At the SevenNet-0 (machine-learned potential) level, CdZn3Se4 (Pmm2, no. 25) shows a volume per atom of 25.1 Å³ per atom. At the MACE-MPA-0 (machine-learned potential) level, La2Au4AgAl (R-3m, no. 166) shows a volume per atom of 22.9 Å³ per atom.